Q: What does r2SCAN meta-GGA give for rhombohedral Ta4Ag3NaO12 (No. 161)?
A: The density is 8.69 g/cm³, the energy above competing phases is 2 meV/atom and the cohesive energy is 6.18 eV/atom.

Q: What does r²SCAN+rVV10 give for Pr9In2As8 (R-3m)?
A: The energy above competing phases is 28 meV/atom and the states at Fermi level is 0.16 per eV per atom.

Q: What does r²SCAN+U give for K2Cu4O(SO4)4 (P-421c)?
A: The bulk modulus is 31 GPa.

Task: estimate the r²SCAN+rVV10, against HSE06's band edges result for P substituting for S (PS) in monoclinic AlGaBeLi2S5 (No. 5).
Answer: defect's donor level, below the conduction-band bottom 2.76 eV, defect's acceptor level, above the valence-band top 1.99 eV, defect's deepest level, from the nearer band edge 1.99 eV, peak energy of the acceptor's emission 1.65 eV and defect's classical barrier to capture 0.93 eV

Task: estimate the r²SCANh result for spinel Sc2ZnO4.
Answer: theoretical band gap 4.62 eV

Task: estimate the PBEsol, at the ground state's structure result for monoclinic ScGdRb2O4 (No. 13).
Answer: estimated depth of Ce³⁺'s 5d level below the conduction band 0.22 eV

Task: estimate the HSE06 hybrid DFT result for rhombohedral Al2Be3F12 (No. 167).
Answer: theoretical band gap 10.36 eV

Task: estimate the r2SCAN meta-GGA result for the (011) surface of LiLu2BiO6 (P21/c).
Answer: surface energy 1.08 J/m2